DFT results

With r2SCAN+U, we obtain for Mo2MgLa4O12 (No. 2) a largest atomic moment of 0.50 μB, a magnetisation of 0.00 T and a lead of parallel spins over the best other order of -2 meV per magnetic atom.

With PBEsol, we obtain for BaLaO (P4/nmm) a shear modulus of 13 GPa and a Young's modulus of 33 GPa.

Calculations on V2TiLi2O6 (No. 12) with r2SCAN+U yield a formation energy of -2.7 eV/atom.

With derived from AMSET without the carriers' screening of phonons (r2SCAN's bands fitted to HSE06's, with spin-orbit coupling), and from the phonons' Boltzmann equation (r2SCAN), we obtain for SrCaPb (Pnma) a peak figure of merit with holes at 900 K for the lattice scaled from 300 K of 0.64.

With r2SCAN+rVV10, we obtain for a (110)-oriented surface of Na2AsTe2 (No. 19) a surface energy of 0.3 J/m2.

With HSE06, we obtain for Y4Zr3O12 (P1) a net magnetic moment of 0.0 μB/atom.

Calculations on Zr4HfScGe4 (No. 83) with r2SCAN yield a formation energy of -0.9 eV/atom.

Calculations on Ba2LaSbO6 (R-3) with DD-r2SCANH with spin-orbit coupling yield an excess of the least direct gap over the band gap by DD-r2SCANH of 0.05 eV.

With DD-r2SCANH with spin-orbit coupling, we obtain for Cu2GaBSe4 (I-4) an excess of the least direct gap over the band gap by DD-r2SCANH of 0.00 eV.

Calculations on MgBa2H6 (No. 164) (temperature: 300) with HSE06 yield a lattice thermal conductivity in its best direction at 300 K by the Boltzmann equation in HSE06 of 5.61 W/(m K), a mean lattice thermal conductivity with one isotope of each element at 300 K by the Boltzmann equation in HSE06 of 4.99 W/(m K), a share of the heat-carrying phonons' scattering that is by four-phonon collisions at 300 K by the Boltzmann equation in HSE06 of 4.9 %, a free path beyond which half of the heat is carried at 300 K by the Boltzmann equation in HSE06 of 47.2 nm, a lattice thermal conductivity along a at 300 K by the Boltzmann equation in HSE06 of 4.59 W/(m K) and a lattice thermal conductivity along b at 300 K by the Boltzmann equation in HSE06 of 4.59 W/(m K).

With r2SCAN, we obtain for ordered Hf0.375Zr0.625N (No. 164) a bulk modulus of 261 GPa.

With r2SCAN+rVV10, we obtain for a (100)-oriented surface of protactinium monocarbide (No. 225) a surface energy of 1.7 J/m2.

Calculations on a (0001)-oriented surface of TaPbS2 (No. 194) with r2SCAN yield a surface energy of 0.4 J/m2.

With r2SCAN+rVV10, we obtain for the (111) surface of PtInGe (F-43m) a surface energy of 1.1 J/m2.

With r2SCAN+rVV10, we obtain for Sn3AgCs (No. 107) a density of 6.60 g/cm³, an energy above competing phases of 50 meV/atom, a cohesive energy of 3.04 eV/atom and a states at Fermi level of 0.44 per eV per atom.

Calculations on MgNi12Al3 (P4/mmm) with r2SCAN yield a formation energy of -0.3 eV/atom.

With r2SCAN, we obtain for Al4Ti8CN3 (No. 164) (anion: N) an energy of hydrolysis to NH3 of -2.19 eV per H₂O.

With strained cells' levels (r2SCAN, without spin-orbit coupling), we obtain for beryllium diphosphide (No. 15) a holes' deformation potential of 3.0 eV.

With HSE06, we obtain for TaKB2O6 (No. 31) a calculated least direct gap of 5.58 eV and a calculated band gap with spin-orbit coupling of 5.24 eV.

Calculations on a (111)-oriented surface of barium cuprate (No. 63) with r2SCAN yield a surface energy of 0.6 J/m2.

With r2SCAN, we obtain for TiCeGe (No. 139) a volume of 23 Å³/atom.

Calculations on Zr6N (P-31m) with r2SCAN yield a phonon-limited resistivity at 300 K along the best direction in r2SCAN, with any correction for spin-orbit coupling of 78.40 μΩ cm.

Calculations on stannite InZn2CuS4 with HSE06 yield a calculated least direct gap of 2.06 eV, a calculated band gap with spin-orbit coupling of 2.05 eV, a density of 4.38 g/cm³ and an energy above competing phases of 3 meV/atom.

With r2SCAN+rVV10, we obtain for Ga5As3Te3 (No. 25) a shear modulus of 33 GPa and a Young's modulus of 82 GPa.